First-principles data

At the PET-OMat-S (machine-learned potential) level, CoNiCu (P3m1) shows an elastic constant C44 of 62.55 GPa.
According to PET-OMAD-S (machine-learned potential), HfZr₃CN₃ (P3m1) has an elastic constant C44 of 128.8 GPa and a Poisson's ratio (Hill average) of 0.233.
According to PBEsol, InGa₂Sb₃ (I4̄m2) has an elastic constant C44 of 31.98 GPa, a Poisson's ratio (Hill average) of 0.275, a Vickers hardness (empirical estimate) of 3.830 GPa, a longitudinal speed of sound in a polycrystal of 3.818 km/s, a transverse speed of sound in a polycrystal of 2.127 km/s and an elastic Debye temperature of 225.5 K.
At the SevenNet-0+D3(BJ) (machine-learned potential) level, MoSeTe (R3m) shows an elastic constant C44 of 10.34 GPa and a Poisson's ratio (Hill average) of 0.344.
In the lab, MgSiO3 (orthorhombic) shows a Poisson's ratio of 0.216 (single crystal, 298 K, Hill average from single-crystal elastic constants, Brillouin scattering). In the lab, MgSiO3 (perovskite, Pnma) shows a longitudinal speed of sound of 11.1 km/s (298 K) and a transverse speed of sound of 6.57 km/s (298 K, Brillouin scattering). In the lab, MgSiO3 (phase not stated) shows a Debye temperature of 710 K. At the SevenNet-l3i5+D3(BJ) (machine-learned potential) level, LiNbO3-type magnesium metasilicate shows an elastic constant C44 of 115.8 GPa, a Poisson's ratio (Hill average) of 0.265, a longitudinal speed of sound in a polycrystal of 9.929 km/s, a transverse speed of sound in a polycrystal of 5.612 km/s and an elastic Debye temperature of 913.0 K.
According to MACE-MPA-0 (machine-learned potential), ordered MgSn₀.₇₅Si₀.₂₅N₂ (P3m1) has an elastic constant C44 of 59.08 GPa, a highest zone-centre vibration of the computed cell of 876.2 cm⁻¹, an energy of mixing from MgSiN2 and MgSnN2 in the P3m1 structure of -22.07 meV/atom, a Poisson's ratio (Hill average) of 0.301, a longitudinal speed of sound in a polycrystal of 6.680 km/s and a transverse speed of sound in a polycrystal of 3.565 km/s.
At the PET-MAD-S 1.6 (machine-learned potential) level, ordered In₀.₅Al₀.₅P₀.₅Sb₀.₃₇₅As₀.₁₂₅ (R3m) shows an elastic constant C44 of 24.75 GPa, a highest zone-centre vibration of the computed cell of 414.7 cm⁻¹ and an energy of mixing from InAlPAs and InAlPSb in the R3m structure of 6.420 meV/atom.
According to PET-OMat-S (machine-learned potential), K₅Sr₂Bi₃ (I4/mmm) has an elastic constant C44 of 8.73 GPa.
According to MACE-MPA-0 (machine-learned potential), Y₄Hf₃SnO₁₄ (R3̄m) has an elastic constant C44 of 103.0 GPa, a highest zone-centre vibration of the computed cell of 768.6 cm⁻¹, a Poisson's ratio (Hill average) of 0.270, a longitudinal speed of sound in a polycrystal of 6.648 km/s, a transverse speed of sound in a polycrystal of 3.732 km/s and an elastic Debye temperature of 523.1 K.
According to MACE-MPA-0 (machine-learned potential), ordered Mg₀.₄Zn₀.₆O (R3m) has an elastic constant C44 of 38.00 GPa.
According to PET-OMAD-S+D3(BJ) (machine-learned potential), InGaSSe (R3m) has an elastic constant C44 of 11.71 GPa.
According to MACE-MPA-0 (machine-learned potential), ScAl2BiO6 (R3) has an elastic constant C44 of 77.73 GPa, a highest zone-centre vibration of the computed cell of 704.8 cm⁻¹, an energy of mixing from Sc3BiO6 and Al3BiO6 in the R3 structure of -29.97 meV/atom, a Poisson's ratio (Hill average) of 0.257, a longitudinal speed of sound in a polycrystal of 6.511 km/s and a transverse speed of sound in a polycrystal of 3.723 km/s.
At the SevenNet-l3i5 (machine-learned potential) level, SnSi₅C₃Ge₃ (P3m1) shows an elastic constant C44 of 31.76 GPa.
At the PET-MAD-S 1.6 (machine-learned potential) level, ordered ZnSe₀.₄Te₀.₆ (R3m) shows an elastic constant C44 of 24.05 GPa.
At the PBE level, InAlO₃ (R32) shows an elastic constant C44 of 75.57 GPa, a Poisson's ratio (Hill average) of 0.304, a longitudinal speed of sound in a polycrystal of 7.200 km/s, a transverse speed of sound in a polycrystal of 3.822 km/s and an elastic Debye temperature of 573.4 K.
According to SevenNet-0 (machine-learned potential), ordered Ta₀.₂₅Nb₀.₇₅N (P6̄m2) has an elastic constant C44 of 139.0 GPa, a Poisson's ratio (Hill average) of 0.370, a longitudinal speed of sound in a polycrystal of 6.589 km/s, a transverse speed of sound in a polycrystal of 2.995 km/s and an elastic Debye temperature of 453.6 K.
According to PET-MAD-S 1.6 (machine-learned potential), NbMoCN (P6₃mc) has an elastic constant C44 of 187.7 GPa.
At the PET-OMat-S (machine-learned potential) level, Fe₆Sn₂GeSi₃ (P6̄m2) shows an elastic constant C44 of 66.44 GPa and a highest zone-centre vibration of the computed cell of 405.4 cm⁻¹.
According to SevenNet-0 (machine-learned potential), ScZnInO4 (R3m) has an elastic constant C44 of 46.57 GPa, a Poisson's ratio (Hill average) of 0.351, a longitudinal speed of sound in a polycrystal of 6.340 km/s, a transverse speed of sound in a polycrystal of 3.036 km/s and an elastic Debye temperature of 431.5 K.
At the PET-OMAD-S (machine-learned potential) level, ordered Sn₀.₂₅Si₀.₇₅C (R3m) shows an elastic constant C44 of 115.9 GPa, a Poisson's ratio (Hill average) of 0.206, a Vickers hardness (empirical estimate) of 20.51 GPa, a longitudinal speed of sound in a polycrystal of 9.061 km/s, a transverse speed of sound in a polycrystal of 5.516 km/s and an elastic Debye temperature of 799.7 K.
At the PBE level, Ga₇As₄Sb₃ (R3) shows an elastic constant C44 of 29.34 GPa, a Poisson's ratio (Hill average) of 0.237, a Vickers hardness (empirical estimate) of 4.950 GPa, a longitudinal speed of sound in a polycrystal of 4.280 km/s, a transverse speed of sound in a polycrystal of 2.511 km/s and an elastic Debye temperature of 278.7 K.
At the SevenNet-0 (machine-learned potential) level, barium tellurate (I4₁/a) shows an elastic constant C44 of 19.94 GPa, a highest zone-centre vibration of the computed cell of 738.2 cm⁻¹, a Poisson's ratio (Hill average) of 0.333, a longitudinal speed of sound in a polycrystal of 3.924 km/s, a transverse speed of sound in a polycrystal of 1.964 km/s and an elastic Debye temperature of 250.5 K.
According to MACE-MPA-0 (machine-learned potential), NaLi3Sb2Nb2O12 (R3) has an elastic constant C44 of 96.74 GPa and a highest zone-centre vibration of the computed cell of 830.4 cm⁻¹.
According to PET-OMat-S+D3(BJ) (machine-learned potential), BaCa2NSb (P4/mmm) has an elastic constant C44 of 30.36 GPa and a Poisson's ratio (Hill average) of 0.196.
According to PBE, ordered In₀.₆Ga₀.₄P₀.₈As₀.₂ (R3m) (remark: doubtful) has an elastic constant C44 of 31.05 GPa, a Poisson's ratio (Hill average) of 0.273, a Vickers hardness (empirical estimate) of 4.908 GPa, a longitudinal speed of sound in a polycrystal of 4.771 km/s, a transverse speed of sound in a polycrystal of 2.667 km/s and an elastic Debye temperature of 303.1 K.
According to rigid-ion Morse (force field), ordered Mg₀.₅Zn₀.₅Sn₀.₇₅Ge₀.₂₅O₃ (R3) has an elastic constant C44 of 47.40 GPa, a highest zone-centre vibration of the computed cell of 783.7 cm⁻¹, an energy of mixing from MgZnSn2O6 and MgZnGe2O6 in the R3 structure of 12.83 meV/atom, a Poisson's ratio (Hill average) of 0.312, a longitudinal speed of sound in a polycrystal of 6.395 km/s and a transverse speed of sound in a polycrystal of 3.339 km/s.
At the SevenNet-l3i5 (machine-learned potential) level, ordered Mg₀.₅Zn₀.₅O (R3m) shows an elastic constant C44 of 36.12 GPa, a Poisson's ratio (Hill average) of 0.344, a longitudinal speed of sound in a polycrystal of 6.594 km/s, a transverse speed of sound in a polycrystal of 3.218 km/s and an elastic Debye temperature of 465.9 K.
According to MACE-MPA-0 (machine-learned potential), YMn₆Sn₂Si₂Ge₂ (P6/mmm) has an elastic constant C44 of 77.16 GPa, a highest zone-centre vibration of the computed cell of 307.4 cm⁻¹, an energy of mixing from YMn6Sn4Ge2 and YMn6Si4Ge2 in the P6/mmm structure of 61.92 meV/atom, a Poisson's ratio (Hill average) of 0.225, a longitudinal speed of sound in a polycrystal of 5.559 km/s and a transverse speed of sound in a polycrystal of 3.311 km/s.
According to PET-OMat-S (machine-learned potential), ordered Hg₀.₅Zn₀.₅Te (P4̄m2) has an elastic constant C44 of 24.51 GPa, a Poisson's ratio (Hill average) of 0.300, a longitudinal speed of sound in a polycrystal of 3.023 km/s, a transverse speed of sound in a polycrystal of 1.616 km/s and an elastic Debye temperature of 167.4 K.
According to PET-OMat-S (machine-learned potential), GaVGe₂ (P3m1) has an elastic constant C44 of 9.93 GPa.
At the SevenNet-0 (machine-learned potential) level, HfSiO4 (I41/amd) shows an elastic constant C44 of 94.07 GPa, a Poisson's ratio (Hill average) of 0.298, a longitudinal speed of sound in a polycrystal of 7.099 km/s, a transverse speed of sound in a polycrystal of 3.807 km/s and an elastic Debye temperature of 569.4 K.
According to PET-OMat-S (machine-learned potential), TaMoW2CN3 (P3m1) has an elastic constant C44 of 222.1 GPa, a highest zone-centre vibration of the computed cell of 684.9 cm⁻¹ and an energy of mixing from TaMo3CN3 and TaW3CN3 in the P3m1 structure of -36.60 meV/atom.